Computed values

r2SCAN predicts that Nb3Fe8Zn intermetallic [P3m1] has a volume of 13.2 Å³/atom.
r2SCAN+rVV10 predicts that Ag2TaNbTe5 (silver tantalum niobium telluride) [P1] has a volume of 26.5 Å³/atom.